First-principles data

When monoclinic MnCoW$_{2}$O$_{8}$ [#3] is calculated with PBEsol, the min. O–1NN distance is 1.817 Å and the distance from oxygen to the furthest atom in its first coordination sphere is 2.122 Å.
We ran PBE+D3(BJ) on ice VIII (dihydrogen monoxide) [#141] (-0.5% (001) biaxial strain) (remark: doubtful) and found that its min. O–1NN distance is 0.991 Å and its distance from oxygen to the furthest atom in its first coordination sphere is 0.991 Å.
We ran PBE on monoclinic SnSi$_{2}$O$_{6}$ [#5] and found that its min. O–1NN distance is 1.638 Å and its distance from oxygen to the furthest atom in its first coordination sphere is 1.652 Å.
When TiVO4 [P21/c] is calculated with LDA, the min. O–1NN distance is 1.878 Å and the distance from oxygen to the furthest atom in its first coordination sphere is 1.948 Å.
When monoclinic SnWO$_{5}$ [#6] is calculated with PBE, the min. O–1NN distance is 1.807 Å and the distance from oxygen to the furthest atom in its first coordination sphere is 2.207 Å.
When monoclinic aluminum orthotantalate [#12] is calculated with PBE, the min. O–1NN distance is 1.822 Å and the distance from oxygen to the furthest atom in its first coordination sphere is 2.173 Å.
We ran PBEsol on monoclinic titanium orthosilicate [#3] and found that its min. O–1NN distance is 1.624 Å and its distance from oxygen to the furthest atom in its first coordination sphere is 1.811 Å.
When monoclinic silver lanthanum double tungstate [#12] is calculated with PBEsol, the min. O–1NN distance is 1.780 Å and the distance from oxygen to the furthest atom in its first coordination sphere is 2.119 Å.
We ran PBE on monoclinic Nb$_{3}$WO$_{8}$ [#10] and found that its min. O–1NN distance is 1.976 Å and its distance from oxygen to the furthest atom in its first coordination sphere is 2.094 Å.
We ran PBEsol on monoclinic silicon(IV) oxide [#15] and found that its min. O–1NN distance is 1.610 Å and its distance from oxygen to the furthest atom in its first coordination sphere is 1.622 Å.
We ran PBEsol on monoclinic Li$_{2}$GaAlO$_{4}$ [#7] and found that its min. O–1NN distance is 1.774 Å and its distance from oxygen to the furthest atom in its first coordination sphere is 2.028 Å.
We ran PBEsol on tetragonal Hf$_{3}$ZrO$_{8}$ [#111] (-0.5% (001) biaxial strain) (remark: doubtful) and found that its min. O–1NN distance is 2.044 Å.
When monoclinic Y$_{2}$TaNbO$_{8}$ [#3] is calculated with PBE, the min. O–1NN distance is 1.863 Å and the distance from oxygen to the furthest atom in its first coordination sphere is 1.991 Å.
When HfSi3O8 [P2] is calculated with PBE, the min. O–1NN distance is 1.717 Å and the distance from oxygen to the furthest atom in its first coordination sphere is 2.023 Å.
When CrMnO4 [P21/m] is calculated with PBEsol, the min. O–1NN distance is 1.870 Å and the distance from oxygen to the furthest atom in its first coordination sphere is 1.920 Å.
When monoclinic Mg$_{2}$GaAl$_{3}$O$_{8}$ [#8] is calculated with PBEsol, the min. O–1NN distance is 1.758 Å and the distance from oxygen to the furthest atom in its first coordination sphere is 2.038 Å.
When monoclinic Y$_{2}$TaAsO$_{8}$ [#8] is calculated with PBE, the min. O–1NN distance is 1.746 Å and the distance from oxygen to the furthest atom in its first coordination sphere is 2.345 Å.
We ran r2SCAN on monoclinic TiGeN$_{2}$O [#9] and found that its min. O–1NN distance is 1.766 Å and its distance from oxygen to the furthest atom in its first coordination sphere is 1.807 Å.
We ran LDA on monoclinic Pb$_{3}$SnTi$_{2}$O$_{9}$ [#8] and found that its min. O–1NN distance is 1.807 Å and its distance from oxygen to the furthest atom in its first coordination sphere is 2.094 Å.
We ran PBEsol on monoclinic zirconium titanate [#12] and found that its min. O–1NN distance is 1.753 Å and its distance from oxygen to the furthest atom in its first coordination sphere is 2.201 Å.
When monoclinic GeHfO$_{4}$ [#11] is calculated with PBEsol, the min. O–1NN distance is 1.733 Å and the distance from oxygen to the furthest atom in its first coordination sphere is 2.120 Å.
When monoclinic GeHf$_{3}$O$_{8}$ [#5] is calculated with PBEsol, the min. O–1NN distance is 1.745 Å and the distance from oxygen to the furthest atom in its first coordination sphere is 1.938 Å.
We ran PBEsol on Li4InVO6 [Cm] and found that its min. O–1NN distance is 1.697 Å and its distance from oxygen to the furthest atom in its first coordination sphere is 1.965 Å.
We ran PBEsol on CaFeSi2O6 [C2/c] and found that its min. O–1NN distance is 1.599 Å and its distance from oxygen to the furthest atom in its first coordination sphere is 1.693 Å.